* MnRb2Br4 (space group #123): r²SCAN+U V/N 39.5 Å3/atom
* SnRu (space group #198): r²SCAN V/N 17.1 Å3/atom
* FrIF (space group #166): r²SCAN+rVV10 ρ 4.94 g/cm3
* MnBi2Se4 (space group #12): r²SCAN+rVV10 magnetic moment per atom 0.00 μB per atom
* GaZrTe (space group I4/mmm): r²SCAN ρ 7.35 g/cm3, energy relative to the most stable decomposition products 53 meV/atom, E_coh per atom 4.39 eV/atom, DOS at E_F 0.31 per eV per atom
* Re2HfBa3O9 (space group #123): r²SCAN ρ 8.97 g/cm3, E_coh per atom 6.29 eV/atom
* EuLa2O3I3 (space group #59), U: 5, valence: 3: r²SCAN+U, with Eu³⁺ and U = 5 eV position of the highest occupied 4f level (r2SCAN+U) -5.1 eV, lowest empty 4f level in r2SCAN+U 0.7 eV
* Fe2NiOF6 (space group #9): r²SCAN+U maximum local moment m_max 3.96 Bohr magnetons, magnetization 0.00 T, energy by which FM order is favored over the best competing order -91 meV per magnetic atom
* Cr2CuSe4 (space group #164): r²SCAN magnetic moment per atom 0.73 μB per atom; vs experiment: Cr2CuSe4 (normal spinel, Fd-3m): saturation moment per atom = 0.706 μB
* ZnFeRbAs2 (space group #131): r²SCAN linear response, Monte Carlo antiferromagnetic ordering temperature T_N from linear-response exchange parameters 802 K
* NiSr2LiO4 (space group #139): r²SCAN+U maximum local moment m_max 0.88 Bohr magnetons, magnetization 0.00 T, energy by which FM order is favored over the best competing order -2 meV per magnetic atom
* Na3YBr6 (space group P-31c): GGA-PBE formation energy from the elements -1.72 eV/atom